Simulation summary

ZrTiSi2 (Pmn21), (100) surface, 5.6 Å film by r²SCAN -> work function 3.89 eV
BaMo3Se3 (P63/m) by optB86b-vdW (remark: doubtful: it includes the strain energy of another functional's geometry) -> formation energy -0.86 eV/atom
NbSi4C5 (P3m1, trigonal), Bi replacing Nb, 1 in 7 by r²SCAN -> substitution energy 3.65 eV
SrCuCrAs2 (100) (I-4m2, tetragonal), 6.0 Å film by WC (remark: doubtful: it includes the strain energy of another functional's geometry) -> surface energy 1.21 J/m2
Fr2Se3 (110) (Cmc2_1, orthorhombic), 6.5 Å film by TASK -> calculated smallest direct gap 2.250 eV
CaP2N4 (Cc, monoclinic), Mo replacing P (site 2 of 2), 1 in 8 by HSE (remark: doubtful: two programs disagree under PBEsol) -> largest spin moment on one atom 0.484 μB
Ca5RhPd4 (101) (P4/mmm, tetragonal), 10.3 Å film by r²SCAN -> density of states within about 0.2 eV of the Fermi level 0.405 states/eV per atom
4H-Ge, substitutional Cr impurity (site 2 of 2), 1 in 32 by r2SCAN+rVV10 (remark: doubtful: the moment doesn't fit the electron count, so bands are partly filled on this k-mesh) -> net spin moment of the cell 2.222 μB, largest spin moment on one atom 2.863 μB
orthorhombic CaZrO3, Ta replacing Ca, 1 in 8 by r²SCAN -> calculated widest gap near the Fermi level 3.214 eV, calculated gap between filled and empty levels 0.958 eV
Pb3SnS3Se (11-20) (R3m, rhombohedral), 8.4 Å film by HISS+SOC -> calculated smallest direct gap 1.671 eV
MoO3 (P4/nmm) by PET-OMat-S (machine-learned potential) -> bulk modulus 84 GPa
Mo4C3 (11-20) (R3m, rhombohedral), 7.5 Å film by r2SCAN+SOC -> work function 4.25 eV
Co4PdNi (Amm2), (010) surface, 3.8 Å film by HSE (remark: doubtful: the run may have ended in a false, metastable or unconverged electronic or spin state) -> density of states within about 0.2 eV of the Fermi level 0.184 states/eV per atom, spin polarisation near the Fermi level 18.64 %, largest spin moment on one atom 2.312 μB
Hf3Zr3Ti2N8 (Cm, monoclinic), neutral native N interstitial, 48-atom cell by r²SCAN -> density of states within about 0.4 eV of the Fermi level 0.324 states/eV per atom
Pt2PdCu3 (P4/mmm), (110) surface, 3.9 Å film by r²SCAN -> calculated band gap 0.00 eV
Hg5O4Br2 (Ibam, orthorhombic), Zn replacing Hg (site 1 of 3), 1 in 20 by r²SCAN -> lattice constant a 6.204 Å, lattice constant b 11.96 Å, lattice constant c 11.71 Å, mean distance from the doped site to its 4 nearest neighbours 2.006 Å, change in volume per atom -1.213 %
Ca2PdCuAl4 (010) (Amm2, orthorhombic), 6.2 Å film by vdW-DF2 -> work function 3.91 eV
Fe2Ir5Ni2 (C2/m), (110) surface, 10.6 Å film by GGA-PBEsol (remark: not the ground state) -> magnetic moment 0.64 μB/atom
BaAg5Ga2 (010) (Immm, orthorhombic), 3.8 Å film by r2SCAN+D4 -> density of states within about 0.2 eV of the Fermi level 0.386 states/eV per atom
CoPt3 (I4/mmm, tetragonal) by GGA-PBEsol -> bulk modulus 266 GPa
RhBiS (P2_13, cubic), Te replacing Bi, 1 in 8 by r²SCAN -> substitution energy 0.17 eV
La3SmN4 (Pm-3m, cubic) by MACE-MPA-0 (machine-learned potential) -> elastic Debye temperature 400.2 K
TaIr3 (0001) (R-3m, rhombohedral), 11.1 Å film by rev-vdW-DF2 -> density of states within about 0.2 eV of the Fermi level 0.699 states/eV per atom
cotunnite HfO2 (Pnma, orthorhombic), Fe replacing Hf, 1 in 8 by r2SCAN+rVV10 -> net spin moment of the cell 4 μB, largest spin moment on one atom 3.052 μB
CrRu2 (10-10) (P6_3/mmc, hexagonal), 14.2 Å film by MVS (remark: doubtful) -> magnetic moment 0.23 μB/atom
SrCa5Te6 (C2/m, monoclinic) by r²SCAN -> lattice constant a 7.884 Å, lattice constant b 13.66 Å, lattice constant c 7.884 Å
CrRh3 (Pm-3m) by PBEsol+DMFT -> largest lasting moment of a d shell in the paramagnet 1.659 μB, largest instantaneous moment of a d shell 2.635 μB
Ti2MnRh2CoAl2 (P-4m2), Fe substituting for Co, 1 in 4 by GGA-PBEsol -> substitution energy 0.35 eV
WAl5 (P6322), Na substituting for W, 1 in 8 by HSE12s -> density of states within about 0.4 eV of the Fermi level 0.206 states/eV per atom
TiMoPd6 (Pmm2, orthorhombic), neutral Pd-site vacancy (site 3 of 4), 32-atom cell by HSE -> density of states within about 0.4 eV of the Fermi level 0.498 states/eV per atom
Th3P4-type Zr3N4, F replacing N, 1 in 16 by r2SCAN+rVV10 -> substitution energy -0.90 eV
ZrSnSe4, Ga replacing Sn in a sheet, 25% Ga by HSE12s -> density of states within about 0.4 eV of the Fermi level 0.306 states/eV per atom